Computed values

Crystal; Case; Functional; Remark; Result
La-substituted m-phase ZrO2 (P21/c) with a La cation fraction of 6.25% and a compensating O-vacancy fraction of 1.56%; in-plane lattice fixed to the polar phase's (001) plane at -3% biaxial strain, most stable orientation of this phase, one Zr30La2O63 special quasirandom structure; r²SCAN+rVV10; not checked against measurements; "minimum pseudocubic lattice parameter 4.934 Å; intermediate pseudocubic lattice parameter 5.141 Å; longest pseudocubic axis 5.409 Å"
Si(001)-(2×1)-H surface; "reaction Ge2H6(g) + H* → GeH3* + GeH4(g) (exchange with a surface group; the molecule's Ge atom gives one of its own H atoms to the leaving group, and takes the surface's) at a surface Ge atom next to Ge, surface supercell of 2.36 nm²"; transition-state theory on rev-vdW-DF2//r²SCAN+rVV10; not checked against measurements; log10 k (s⁻¹) for barrier crossing from the adsorbed state, 800 °C 7.4
gas-phase ion-pair formation e⁻ + CH2NMe2 → NMe2⁺ + CH2⁻ + e⁻; parent molecule: dimethylaminomethyl radical; B2GP-PLYP-D3(BJ)//ωB97X-D3(BJ); "not checked against measurements; a ground state's spin is unsure; the ion is taken intact, though it has a lower isomer"; thermochemical threshold Eth(0 K) 12.33 eV
clean α-Al2O3(0001) surface; "surface O atom (bonded to 2 Al, and to Ge of the adsorbate; 0.1 Å above the adsorbate-free surface's top heavy atom) beside reacted GeCl4 (split into Cl3Ge (on Al and O) and Cl (on Al)), coverage 0.73 × 10¹⁴ cm⁻²"; HSE06 ΔSCF on r²SCAN+rVV10 geometries; "its lab check passed, but had no case like this; other products may be lower"; "binding energy Eb of the oxygen 1s level with respect to the vacuum level of the surface without adsorbates (calibrated to one measured line) 537.25 eV; O 1s chemical shift referenced to the substrate's own O 1s line 2.01 eV"